r²SCAN on HSE06 geometries gives a beryllium-on-silicon substitution neighboring a phosphorus-on-carbon substitution (BeSi–PC) in 4H-silicon carbide (4H polytype, charge 0, spin 1/2, on the hexagonal site of Si and the quasi-cubic site of C, about C1 symmetry, nucleus: C with 4 Si at 1.88 to 1.90 Å, 3.27 Å from the atom with the most spin) (remark: in a test radical the isotropic part was over 25% off the all-electron value) a ¹³C isotropic hyperfine parameter a_iso of 8.20 MHz and a ¹³C anisotropic hyperfine parameter b (A∥ = a + 2b) of 4.03 MHz.
r²SCAN on HSE06 geometries gives Os on C's site in C in Fd-3m (charge +1, spin 1/2, about D2d symmetry, nucleus: C with 4 C at 1.54 to 1.56 Å, 2.97 Å from the atom with the most spin, mean of 4 alike) (remark: another electronic state than HSE06's; in a test radical the isotropic part was over 25% off the all-electron value) a ¹³C isotropic hyperfine parameter a_iso of -2.15 MHz and a ¹³C anisotropic hyperfine parameter b (A∥ = a + 2b) of 0.55 MHz.